DFT results

unfunctionalized (10-10) face of ZnO in the wurtzite structure, surface Zn atom (bonded to 3 O, and to N of the adsorbate; level with the adsorbate-free surface's top heavy atom; one of 2 alike) beside the adsorbed product of the step Zr(NMe2)4 → Zr(NMe2)3* + NMe2*, adsorbed at an areal density of 0.75/nm² by PBEsol ΔSCF on r²SCAN+rVV10 geometries (remark: its lab check passed, but had no case like this; its calibration, in a metal, may not carry over; the product may have lower forms) -> E_B(Zn 2p3/2) (adsorbate-free surface E_vac = 0, calibrated to one experimental line) 1026.53 eV
amorphous InGaZnO4 with 6.9 OH groups/nm², surface Zn atom (bonded to 4 O; 2.5 Å below the adsorbate-free surface's top heavy atom; one of 2 alike) beside the adsorbed product of the step O-InCl2* + H2O → O-InCl(OH)* + HCl (earlier: InCl3 monomer binds at O-H and loses Cl as HCl), adsorbed at an areal density of 0.86/nm² by r²SCAN ΔSCF on r²SCAN+rVV10 geometries (remark: its lab check passed, but had no case like this; one small patch, and a learned potential made the glass; the surface is metastable, as it has a lower form; its calibration, in a metal, may not carry over; the product may have lower forms) -> E_B(Zn 2p3/2) (adsorbate-free surface E_vac = 0, calibrated to one experimental line) 1025.69 eV